formula & symmetry & theory & theoretical band gap [eV] & measured \\
\hline
Ac2CuO4 & No. 139 & r2SCAN & 0.83 & - \\
BiMoO4Cl & No. 12 & HSE06 & 2.34 & - \\
Ga2Te2S & No. 9 & HSE06 & 2.37 & - \\
barium aluminum oxide & No. 193 & HSE06 & 5.91 & BaAl2O4 (P63): band gap 5.8 eV (approximate) \\
α-gallium sesquioxide & - & an optimally tuned hybrid with spin-orbit coupling & 5.35 & band gap 5.1 eV (α, corundum) \\
Hf2Bi & No. 194 & PBEsol & 0.00 & - \\
ordered CsMg0.7Zn0.3As & No. 21 & HSE06 & 1.52 & - \\
TlAg47S24 & Pm & r2SCANh & 1.77 & - \\
Sr5Bi2Te2 & No. 14 & HSE06 & 1.46 & - \\
Cs2Na10Pt13Cu6Au4 & C2/m & r2SCAN & 0.00 & - \\
Ni9CdInSnN3 & No. 160 & r2SCAN & 0.00 & - \\
Ga2GeSe & No. 122 & HSE06 & 1.19 & - \\